Relaxed structures from a DFT study of these cases:
- Cu on Ga's site with added H near the interface of amorphous HfO2 on amorphous InGaZnO4
- Cu on Ga's site near the interface of amorphous HfO2 on amorphous InGaZnO4

They can include metastable forms and reference structures, such as a clean host or a free molecule. Learned potentials proposed many of the starting structures, and made any amorphous part.

A periodic cell (CuGa19HHf40In20O160Zn20, charge +1), relaxed in r2SCAN:
261
Lattice="11 0 0 0 11 0 0 0 26.3517" pbc="T T T"
O 7.871 1.051 0.066
O 6.053 8.41 0.102
In 1.718 9.329 0.237
O 4.399 5.707 0.419
O 5.183 0.091 0.477
Ga 0.884 4.338 0.719
O 3.437 8.276 0.652
In 9.53 2.167 0.875
O 10.402 5.615 0.892
Zn 5.223 2.03 0.974
O 0.206 7.974 1.126
O 7.634 9.785 1.539
Zn 6.976 7.499 1.574
O 7.191 5.436 1.659
In 4.842 9.566 1.821
In 1.883 1.05 1.903
In 9.694 9.536 1.861
O 0.732 10.306 1.864
O 0.758 2.848 1.995
O 1.854 5.364 1.999
Zn 7.244 0.589 2.088
O 3.657 2.168 2.207
Ga 9.004 5.521 2.224
In 3.631 6.612 2.154
O 8.77 7.454 2.328
O 6.584 2.423 2.364
Ga 0.654 6.772 2.477
O 9.234 3.683 2.624
O 9.213 0.921 2.692
Zn 6.16 4.229 2.813
O 5.349 7.739 2.771
O 3.199 10.451 2.831
Zn 2.967 3.795 2.917
O 1.994 7.828 3.137
O 4.529 4.922 3.493
O 5.848 10.843 3.462
Ga 1.623 9.618 3.586
Zn 4.232 0.94 3.701
O 10.466 5.934 3.651
Zn 8.142 2.468 3.787
In 0.102 3.846 3.797
O 10.298 9.291 3.936
O 1.212 0.606 4.114
O 7.667 5.94 4.533
In 9.097 7.594 4.529
In 10.166 0.376 4.593
O 2.001 3.986 4.607
In 5.776 7.087 4.708
Ga 6.788 10.322 4.931
O 3.676 6.822 5.032
O 7.232 8.587 5.035
O 6.837 3.209 5.062
O 10.2 2.634 5.213
O 8.151 0.59 5.293
O 3.754 1.701 5.408
O 2.05 9.427 5.465
In 3.628 4.801 5.6
Ga 7.276 4.772 5.903
Zn 5.464 2.142 5.989
In 2.007 0.621 6.093
Ga 2.993 8.019 6.191
O 5.639 5.547 6.341
O 5.973 0.039 6.477
O 9.905 7.511 6.481
O 10.915 10.731 6.508
O 4.712 8.482 6.847
Zn 0.374 8.792 6.754
Ga 10.635 3.053 6.955
Ga 7.745 0.977 7.095
O 8.324 4.895 7.426
O 1.789 7.43 7.441
O 0.063 4.762 7.463
O 0.997 1.915 7.623
O 3.259 4.459 7.634
Ga 9.751 6.1 7.6
Ga 4.811 10.133 7.6
O 6.477 2.297 7.675
Zn 5.576 6.942 7.72
O 9.18 2.171 7.788
O 3.093 10.77 7.75
Zn 1.727 5.609 8.126
O 8.364 10.662 8.233
In 10.383 0.373 8.437
O 7.194 7.316 8.684
O 0.578 9.549 8.857
In 7.799 3.454 8.951
Zn 5.461 1.543 9.19
Zn 2.01 2.253 9.188
Ga 4.186 4.551 9.301
O 4.531 6.429 9.279
Ga 2.339 9.997 9.289
O 5.55 10.558 9.281
O 10.235 6.661 9.352
In 7.538 9.201 9.384
O 3.951 2.664 9.623
O 3.655 8.866 9.906
O 6.115 4.467 10.02
O 2.412 5.401 10.14
Ga 10.898 8.317 10.079
O 2.259 0.464 10.356
O 10.198 0.994 10.381
O 7.028 1.87 10.357
In 6.344 6.607 10.555
Ga 3.165 7.148 10.56
O 9.308 9.061 10.621
O 8.936 3.937 10.662
Ga 9.598 5.674 10.797
O 1.4 2.775 10.966
Cu 4.738 10.028 10.954
O 1.412 7.919 11.065
O 6.55 8.703 11.172
H 5.918 1.1 11.348
In 8.463 0.711 11.363
Zn 0.713 0.619 11.598
In 3.398 1.911 11.633
Zn 6.894 3.477 11.722
Ga 1.7 4.44 11.678
O 8.174 6.41 11.656
O 5.159 0.684 11.82
O 10.978 5.212 11.904
O 4.545 6.772 11.905
O 3.496 3.963 12.191
In 9.902 3.275 12.549
In 8.531 8.463 12.537
O 4.077 9.453 12.544
O 0.282 9.962 12.554
O 7.963 2.211 12.87
Ga 4.484 5.261 12.927
Ga 1.049 8.338 12.954
O 8.111 10.551 13.001
O 10.77 1.541 13.185
O 6.212 4.585 13.176
Zn 5.477 8.306 13.206
O 2.631 1.014 13.321
O 2.007 6.69 13.435
O 10.379 7.503 13.362
O 1.116 3.91 13.596
Zn 7.745 5.882 13.796
O 7.144 7.698 13.85
Zn 10.247 10.703 13.945
O 9.36 4.66 14.026
Zn 3.287 10.298 14.12
Hf 0.206 5.762 14.159
Hf 1.419 2.108 14.492
Hf 7.415 0.994 14.602
O 1.856 8.88 14.694
O 4.266 5.534 14.751
O 5.649 2.278 15.036
O 4.663 8.336 15.092
Hf 3.001 7.156 15.245
Hf 5.687 4.248 15.405
O 8.949 10.895 15.385
O 0.657 0.332 15.505
O 8.408 2.384 15.707
O 7.333 5.265 15.745
O 6.086 10.856 15.68
O 2.866 2.634 15.836
O 1.633 5.69 15.816
O 0.059 2.804 15.918
O 10.186 6.046 15.939
O 3.353 10.755 16.011
Hf 9.203 4.277 16.221
Hf 4.532 1.279 16.501
Hf 9.981 1.165 16.57
Hf 5.824 9.023 16.648
Hf 1.31 9.76 16.702
O 7.526 8.104 16.88
O 2.417 7.891 17.098
O 10.819 8.285 17.119
O 5.363 4.233 17.319
Hf 1.776 3.368 17.487
Hf 0.613 6.438 17.454
O 10.899 4.353 17.643
O 5.068 7.375 17.734
O 10.5 10.625 17.816
O 5.854 1.455 18.015
O 8.316 4.612 17.977
Hf 6.764 6.104 18.094
Hf 9.042 8.776 18.112
O 3.473 2.274 18.249
O 9.341 2.006 18.294
O 2.275 10.288 18.319
O 5.143 9.881 18.445
O 2.13 5.158 18.543
O 7.998 10.44 18.553
O 1.031 2.008 18.672
Hf 3.566 8.503 18.959
Hf 5.226 3.204 19.14
O 8.121 7.189 19.149
Hf 9.853 3.799 19.313
O 10.597 6.12 19.313
Hf 9.674 0.444 19.637
O 5.847 5.295 19.646
O 1.669 7.774 19.637
Hf 6.322 0.236 19.716
Hf 2.568 0.85 19.67
O 9.982 8.909 19.96
O 6.855 2.493 20.143
O 4.568 1.265 20.35
Hf 1.403 5.774 20.37
O 8.652 4.791 20.546
O 0.52 0.164 20.598
O 4.288 7.581 20.585
O 3.016 9.915 20.574
O 0.452 4.041 20.726
O 9.699 2.219 20.764
O 4.177 3.828 20.773
O 8.114 0.176 20.917
Hf 9.267 6.715 20.887
Hf 0.805 9.117 21.005
O 2.282 1.991 21.379
O 5.987 9.917 21.407
Hf 4.695 5.721 21.553
Hf 7.546 3.527 21.714
O 0.18 7.031 21.731
O 7.897 7.835 21.832
Hf 0.395 2.241 21.869
O 2.574 5.95 21.973
Hf 4.19 9.226 22.22
Hf 4.136 2.332 22.308
O 6.53 5.201 22.255
Hf 7.903 9.782 22.381
O 2.087 8.696 22.575
O 10.062 9.553 22.561
O 4.038 0.218 22.823
O 6.171 2.413 22.864
O 8.98 5.673 22.861
O 5.09 7.386 23.05
O 4.161 4.284 23.193
O 8.715 2.908 23.251
O 0.611 0.815 23.448
Hf 1.544 6.973 23.439
O 0.415 3.398 23.516
Hf 7.264 6.724 23.535
O 8.511 0.121 24.013
O 7.256 8.76 24.106
O 3.264 2.114 24.285
Hf 9.701 4.425 24.333
Hf 10.399 10.418 24.36
O 3.967 9.261 24.486
O 6.117 0.306 24.571
Hf 7.314 1.993 24.57
O 0.112 6.024 24.591
O 2.963 6.34 24.692
Hf 4.122 0.233 24.853
O 5.901 5.847 24.856
O 0.619 8.634 24.877
Hf 1.204 2.065 24.998
Hf 4.006 4.347 25.158
O 8.495 6.343 25.264
Hf 4.592 7.424 25.284
O 8.254 3.595 25.612
O 5.576 3.069 25.714
Hf 7.276 10.024 25.784
O 10.791 0.812 25.918
O 10.754 3.353 25.922
Hf 10.165 7.271 25.854
O 9.302 9.249 25.903
O 2.272 3.685 26.011
O 2.382 0.385 26.114
Zn 6.875 4.844 26.203

A periodic cell (CuGa19HHf40In20O160Zn20, charge +1), relaxed in r2SCAN:
261
Lattice="11 0 0 0 11 0 0 0 26.3517" pbc="T T T"
O 7.878 1.055 0.066
O 6.055 8.405 0.102
In 1.72 9.322 0.236
O 4.388 5.711 0.43
O 5.183 0.092 0.477
Ga 0.876 4.338 0.714
O 3.44 8.276 0.663
In 9.546 2.156 0.894
O 10.389 5.604 0.889
Zn 5.231 2.03 0.99
O 0.205 7.97 1.123
O 7.629 9.785 1.535
Zn 6.977 7.5 1.582
O 7.186 5.432 1.669
In 4.844 9.572 1.829
In 1.889 1.047 1.909
In 9.694 9.553 1.861
O 0.741 10.302 1.858
O 0.743 2.84 1.982
O 1.847 5.361 1.994
Zn 7.257 0.597 2.085
O 3.658 2.168 2.207
Ga 8.998 5.515 2.229
In 3.635 6.613 2.181
O 8.776 7.456 2.317
O 6.591 2.422 2.388
Ga 0.652 6.771 2.473
O 9.22 3.671 2.643
O 9.234 0.882 2.669
O 5.358 7.747 2.781
O 3.204 10.455 2.842
Zn 2.962 3.792 2.91
Zn 6.172 4.232 2.851
O 1.99 7.828 3.133
O 5.85 10.852 3.442
O 4.519 4.912 3.487
O 10.462 5.935 3.646
Ga 1.619 9.619 3.578
Zn 4.244 0.953 3.714
Zn 8.123 2.471 3.839
In 0.104 3.849 3.787
O 10.31 9.298 3.933
O 1.213 0.62 4.102
O 7.661 5.97 4.536
In 9.106 7.605 4.519
In 10.171 0.385 4.59
O 1.999 3.997 4.6
In 5.785 7.154 4.741
Ga 6.808 10.364 4.908
O 3.678 6.84 4.998
O 7.264 8.633 5.032
O 6.797 3.247 5.095
O 10.206 2.641 5.201
O 8.15 0.659 5.267
O 3.75 1.718 5.41
O 2.042 9.434 5.451
In 3.642 4.82 5.573
Ga 7.267 4.812 5.914
In 2.007 0.634 6.082
Zn 5.421 2.175 6.095
Ga 2.994 8.031 6.166
O 5.974 0.067 6.434
O 5.644 5.612 6.353
O 9.908 7.528 6.475
O 10.926 10.75 6.5
Zn 0.376 8.81 6.748
O 4.726 8.495 6.806
Ga 10.653 3.061 6.938
Ga 7.724 1.015 7.094
O 0.086 4.771 7.436
O 8.327 4.942 7.431
O 1.805 7.447 7.43
O 1.004 1.925 7.62
O 3.281 4.493 7.603
Ga 9.789 6.106 7.581
Ga 4.817 10.165 7.553
O 6.454 2.278 7.74
O 3.084 10.75 7.724
O 9.194 2.187 7.759
Zn 5.534 6.973 7.757
Zn 1.746 5.623 8.108
O 8.39 10.657 8.16
In 10.385 0.404 8.429
O 7.125 7.34 8.789
O 0.555 9.548 8.842
In 7.838 3.476 8.94
Zn 2.036 2.237 9.18
O 5.577 10.489 9.216
Ga 4.2 4.522 9.277
O 4.551 6.398 9.318
O 10.26 6.691 9.33
In 7.548 9.238 9.329
Ga 2.329 9.974 9.255
Zn 5.532 1.492 9.476
O 3.943 2.674 9.589
O 3.63 8.84 9.897
O 6.123 4.434 10.04
O 2.397 5.414 10.12
Ga 10.888 8.344 10.084
O 2.216 0.442 10.325
O 7.225 1.953 10.295
O 10.163 0.941 10.398
Ga 3.166 7.139 10.546
O 9.067 3.968 10.594
In 6.367 6.513 10.601
O 9.272 9.036 10.647
Ga 9.656 5.696 10.778
Cu 4.64 10.107 10.91
O 1.39 2.761 10.96
O 1.399 7.922 11.08
O 6.535 8.853 11.178
In 8.414 0.679 11.381
O 5.155 0.756 11.494
Zn 0.697 0.612 11.578
In 3.406 1.883 11.626
Ga 1.707 4.431 11.643
O 8.219 6.444 11.638
Zn 6.775 3.317 11.727
H 6.793 9.543 11.844
O 0.019 5.249 11.923
O 4.589 6.794 11.917
O 3.497 3.968 12.159
In 9.887 3.263 12.481
O 0.233 9.922 12.537
In 8.706 8.425 12.648
O 4.118 9.535 12.572
O 7.969 2.174 12.891
Ga 4.475 5.255 12.921
O 7.826 10.446 12.905
Ga 1.095 8.329 12.96
O 6.199 4.542 13.14
O 10.779 1.549 13.168
O 2.599 1.017 13.325
Zn 5.42 8.28 13.284
O 2.046 6.684 13.449
O 10.44 7.492 13.43
O 1.155 3.908 13.594
Zn 7.738 5.829 13.75
O 7.15 7.663 13.767
O 9.381 4.63 13.998
Zn 10.387 10.724 13.994
Zn 3.288 10.332 14.131
Hf 0.243 5.717 14.164
Hf 1.415 2.128 14.491
Hf 7.372 0.967 14.577
O 4.282 5.529 14.747
O 1.869 8.879 14.698
O 5.617 2.253 15.024
O 4.68 8.308 15.136
Hf 3.007 7.145 15.267
O 8.956 10.887 15.269
Hf 5.684 4.225 15.401
O 0.657 0.323 15.51
O 8.362 2.349 15.714
O 7.34 5.227 15.693
O 6.078 10.839 15.704
O 1.65 5.667 15.827
O 2.853 2.626 15.853
O 0.016 2.783 15.904
O 10.195 6.008 15.93
O 3.346 10.743 16.034
Hf 9.194 4.249 16.2
Hf 9.941 1.147 16.545
Hf 4.522 1.268 16.517
Hf 5.825 9.017 16.692
Hf 1.306 9.745 16.717
O 7.522 8.079 16.881
O 2.406 7.882 17.11
O 10.809 8.262 17.118
O 5.376 4.225 17.317
Hf 1.776 3.356 17.51
Hf 0.601 6.415 17.455
O 10.898 4.331 17.644
O 5.064 7.368 17.765
O 10.481 10.609 17.786
O 5.85 1.447 18.024
O 8.31 4.606 17.956
Hf 6.755 6.091 18.111
Hf 9.037 8.754 18.121
O 9.335 1.987 18.279
O 3.472 2.267 18.263
O 2.258 10.277 18.335
O 5.131 9.876 18.472
O 7.984 10.421 18.533
O 2.123 5.148 18.554
O 1.028 1.995 18.687
Hf 3.555 8.493 18.983
Hf 5.226 3.196 19.151
O 8.11 7.179 19.165
Hf 9.841 3.778 19.304
O 10.586 6.118 19.309
Hf 9.678 0.423 19.627
Hf 6.319 0.229 19.727
Hf 2.566 0.839 19.688
O 5.841 5.283 19.656
O 1.662 7.769 19.655
O 9.979 8.929 19.954
O 6.854 2.488 20.153
O 4.568 1.259 20.361
Hf 1.39 5.77 20.378
O 8.637 4.774 20.532
O 0.521 0.155 20.599
O 4.28 7.572 20.603
O 3.016 9.91 20.587
O 9.7 2.199 20.749
O 0.433 4.036 20.724
O 4.175 3.82 20.782
O 8.116 0.158 20.904
Hf 9.256 6.688 20.898
Hf 0.793 9.113 21.023
O 2.276 1.989 21.386
O 5.987 9.912 21.418
Hf 4.681 5.713 21.571
Hf 7.54 3.528 21.727
O 0.165 7.022 21.736
O 7.902 7.825 21.84
Hf 0.385 2.236 21.871
O 2.56 5.938 21.981
Hf 4.188 9.222 22.238
Hf 4.132 2.327 22.32
O 6.52 5.199 22.261
Hf 7.904 9.774 22.383
O 2.084 8.686 22.582
O 10.069 9.547 22.559
O 4.037 0.215 22.832
O 6.167 2.414 22.872
O 8.964 5.648 22.853
O 5.086 7.382 23.063
O 8.722 2.89 23.245
O 4.155 4.282 23.203
O 0.608 0.81 23.446
Hf 1.537 6.965 23.45
O 0.413 3.395 23.515
Hf 7.253 6.721 23.546
O 8.513 0.116 24.008
O 7.254 8.759 24.105
O 3.263 2.11 24.291
Hf 9.696 4.417 24.334
Hf 10.398 10.414 24.365
O 3.963 9.259 24.496
O 6.118 0.305 24.574
Hf 7.319 1.987 24.573
O 0.1 6.019 24.593
O 2.956 6.338 24.698
Hf 4.122 0.232 24.864
O 5.892 5.841 24.867
O 0.615 8.626 24.878
Hf 1.202 2.059 24.999
Hf 4.003 4.346 25.17
O 8.488 6.349 25.257
Hf 4.585 7.42 25.303
O 8.24 3.604 25.596
O 5.57 3.069 25.729
Hf 7.272 10.021 25.787
O 10.793 0.801 25.916
O 10.743 3.342 25.92
Hf 10.156 7.269 25.86
O 9.3 9.248 25.902
O 2.263 3.683 26.008
O 2.381 0.383 26.115
Zn 6.861 4.833 26.218

A periodic cell (CuGa19HHf40In20O160Zn20, charge +2, net moment 1 μB), relaxed in r2SCAN:
261
Lattice="11 0 0 0 11 0 0 0 26.3517" pbc="T T T"
O 7.833 1.022 0.052
O 6.027 8.378 0.1
In 1.723 9.332 0.23
O 5.175 0.072 0.453
O 4.357 5.707 0.453
Ga 0.925 4.37 0.71
O 3.413 8.234 0.715
In 9.465 2.19 0.841
O 10.427 5.643 0.932
Zn 5.248 2.018 0.974
O 0.191 8.017 1.099
O 7.611 9.765 1.541
Zn 7.003 7.537 1.595
O 7.186 5.439 1.698
In 4.836 9.575 1.822
In 9.694 9.593 1.847
O 0.737 10.339 1.837
In 1.897 1.065 1.905
O 1.937 5.464 1.907
O 0.905 2.946 2.047
Zn 7.25 0.582 2.087
O 3.695 2.147 2.201
O 6.647 2.436 2.321
Ga 9.003 5.526 2.27
O 8.8 7.469 2.332
In 3.605 6.704 2.45
Ga 0.624 6.77 2.408
O 9.236 0.893 2.648
O 9.259 3.67 2.623
O 5.396 7.778 2.81
O 3.186 10.433 2.838
Zn 2.93 3.774 2.876
Zn 6.167 4.209 2.869
O 1.895 7.845 3.188
O 4.5 4.889 3.459
O 5.846 10.865 3.451
O 10.48 5.935 3.644
Ga 1.558 9.647 3.589
Zn 4.21 0.925 3.714
Zn 8.147 2.473 3.796
In 0.112 3.862 3.824
O 10.347 9.335 3.92
O 1.214 0.643 4.108
In 9.169 7.626 4.53
In 10.172 0.412 4.597
O 2.016 4.066 4.591
O 7.713 5.997 4.552
In 5.867 7.203 4.776
O 3.726 6.869 4.908
Ga 6.811 10.384 4.914
O 6.79 3.287 5.005
O 7.332 8.674 5.032
O 10.201 2.649 5.223
O 8.147 0.686 5.263
O 3.752 1.713 5.407
O 2.058 9.458 5.455
In 3.669 4.833 5.564
Ga 7.288 4.812 5.898
Zn 5.458 2.177 5.987
In 2.014 0.631 6.097
Ga 3.012 8.033 6.111
O 5.654 5.615 6.314
O 5.986 0.062 6.465
O 9.94 7.521 6.487
O 10.919 10.739 6.5
O 4.749 8.484 6.769
Zn 0.411 8.797 6.768
Ga 10.64 3.058 6.971
Ga 7.752 0.998 7.097
O 8.336 4.899 7.419
O 1.844 7.41 7.37
O 0.079 4.767 7.46
O 1.005 1.918 7.622
O 3.312 4.481 7.598
Ga 9.767 6.105 7.599
Ga 4.828 10.13 7.573
O 6.483 2.323 7.657
Zn 5.561 6.958 7.743
O 3.109 10.756 7.738
O 9.186 2.176 7.798
Zn 1.759 5.602 8.091
O 8.371 10.656 8.198
In 10.387 0.362 8.434
O 7.194 7.322 8.68
O 0.597 9.528 8.838
In 7.804 3.464 8.954
Zn 5.468 1.542 9.177
Zn 2.01 2.238 9.196
Ga 4.195 4.547 9.295
O 4.538 6.426 9.288
Ga 2.356 9.99 9.281
O 5.559 10.55 9.259
O 10.24 6.661 9.352
In 7.549 9.207 9.377
O 3.954 2.661 9.608
O 3.666 8.855 9.897
O 6.122 4.467 10.022
O 2.417 5.391 10.121
Ga 10.906 8.315 10.079
O 2.264 0.456 10.347
O 7.037 1.864 10.341
O 10.207 0.977 10.377
In 6.352 6.61 10.56
Ga 3.169 7.14 10.563
O 9.318 9.065 10.614
O 8.944 3.934 10.665
Ga 9.607 5.672 10.798
Cu 4.749 10.021 10.944
O 1.405 2.763 10.97
O 1.419 7.912 11.066
O 6.562 8.707 11.168
H 5.925 1.097 11.333
In 8.469 0.71 11.363
Zn 0.72 0.606 11.598
In 3.405 1.906 11.629
Zn 6.897 3.475 11.723
Ga 1.705 4.434 11.667
O 8.182 6.408 11.655
O 5.165 0.681 11.804
O 10.987 5.207 11.904
O 4.55 6.768 11.908
O 3.5 3.962 12.179
In 8.536 8.46 12.532
O 4.088 9.449 12.539
In 9.905 3.27 12.551
O 0.291 9.954 12.559
O 7.961 2.206 12.868
Ga 4.487 5.255 12.927
Ga 1.049 8.327 12.956
O 8.127 10.549 13.004
O 10.769 1.532 13.185
O 6.215 4.58 13.182
Zn 5.48 8.302 13.21
O 2.635 1.006 13.316
O 2.009 6.68 13.441
O 10.381 7.492 13.363
O 1.119 3.901 13.594
Zn 7.752 5.88 13.796
O 7.149 7.696 13.848
Zn 10.241 10.694 13.942
O 9.362 4.652 14.029
Zn 3.282 10.288 14.113
Hf 0.209 5.75 14.16
Hf 1.419 2.098 14.485
Hf 7.42 0.986 14.605
O 1.857 8.867 14.702
O 4.265 5.52 14.753
O 5.654 2.271 15.043
O 4.666 8.317 15.099
Hf 3.001 7.139 15.249
Hf 5.692 4.242 15.403
O 8.951 10.89 15.393
O 0.658 0.321 15.51
O 8.416 2.378 15.708
O 7.337 5.259 15.747
O 6.088 10.845 15.684
O 2.868 2.62 15.832
O 1.634 5.672 15.825
O 0.07 2.798 15.923
O 10.188 6.035 15.943
O 3.355 10.736 16.01
Hf 9.199 4.272 16.226
Hf 4.527 1.265 16.492
Hf 9.987 1.159 16.573
Hf 5.817 9.015 16.65
Hf 1.304 9.741 16.695
O 7.512 8.078 16.896
O 2.411 7.873 17.105
O 10.814 8.272 17.128
O 5.376 4.253 17.326
Hf 1.768 3.355 17.477
Hf 0.61 6.423 17.458
O 10.889 4.34 17.655
O 5.056 7.371 17.754
O 10.486 10.611 17.825
O 5.849 1.447 18.015
O 8.309 4.612 17.99
Hf 6.756 6.103 18.096
Hf 9.036 8.762 18.117
O 3.47 2.265 18.242
O 9.335 2.003 18.297
O 2.271 10.262 18.319
O 5.131 9.873 18.452
O 2.119 5.142 18.551
O 7.985 10.423 18.557
O 1.028 1.978 18.652
Hf 3.557 8.488 18.959
Hf 5.224 3.2 19.122
O 8.11 7.183 19.167
Hf 9.833 3.801 19.321
O 10.588 6.102 19.328
Hf 9.656 0.442 19.631
Hf 2.552 0.836 19.647
Hf 6.309 0.22 19.707
O 5.853 5.295 19.674
O 1.665 7.756 19.65
O 9.97 8.867 19.976
O 6.844 2.493 20.141
O 4.556 1.25 20.348
Hf 1.391 5.752 20.374
O 0.499 0.151 20.599
O 8.646 4.795 20.582
O 4.287 7.586 20.613
O 2.998 9.903 20.581
O 4.159 3.821 20.744
O 0.444 4.017 20.735
O 9.684 2.209 20.767
O 8.096 0.163 20.915
Hf 9.256 6.725 20.895
Hf 0.798 9.103 21.006
O 2.266 1.973 21.362
O 5.968 9.907 21.417
Hf 4.683 5.707 21.531
Hf 7.515 3.529 21.714
O 0.168 7.013 21.749
Hf 0.381 2.215 21.862
O 7.862 7.81 21.866
O 2.567 5.947 21.979
Hf 4.169 9.217 22.214
Hf 4.123 2.298 22.26
O 6.495 5.194 22.315
Hf 7.884 9.78 22.384
O 2.074 8.678 22.583
O 10.039 9.542 22.566
O 4.005 0.203 22.822
O 6.147 2.393 22.853
O 8.952 5.688 22.911
O 4.139 4.264 23.139
O 5.079 7.368 23.113
O 8.683 2.91 23.246
Hf 1.522 6.959 23.442
O 0.613 0.807 23.455
O 0.388 3.383 23.52
Hf 7.233 6.731 23.557
O 8.497 0.124 23.997
O 7.249 8.752 24.116
O 3.276 2.138 24.271
Hf 9.711 4.399 24.318
Hf 10.384 10.416 24.356
O 6.1 0.273 24.539
O 3.906 9.266 24.521
Hf 7.29 1.962 24.552
O 0.075 6.027 24.603
O 2.934 6.307 24.725
Hf 4.108 0.248 24.847
O 0.6 8.633 24.876
Hf 1.189 2.064 25.012
O 5.786 5.782 24.989
Hf 4.022 4.259 25.07
O 8.426 6.337 25.325
Hf 4.514 7.452 25.301
O 8.28 3.548 25.628
O 5.578 3.019 25.682
Hf 7.245 10.01 25.785
O 10.752 0.837 25.91
Hf 10.133 7.282 25.863
O 9.28 9.258 25.899
O 10.772 3.373 25.957
O 2.29 3.683 25.993
O 2.365 0.405 26.1
Zn 7.008 4.872 26.219
